First-principles data

The reaction Mg(CH3)2* → Mg vacancy + Mg(CH3)2(g) at a top Mg atom (originally bonded to 3 O and 3 F) on fluorinated MgO(111), with 13.1 F per nm² (1.22 nm² surface cell) was studied in ωB97M-V//r²SCAN+rVV10 (remark: not checked against measurements), where its energy required for desorption of the etch product equals 4.79 eV. Within ωB97M-V//r²SCAN+rVV10, the reaction Hf(NMe2)* + 3 F* → HfF3(NMe2)(g) at the added Hf atom (originally bonded to 6 F) on HfF4(100) with one added HfF4 unit (1.52 nm² cell) (remark: not checked against measurements) is found to have an energy required for desorption of the etch product of 2.48 eV.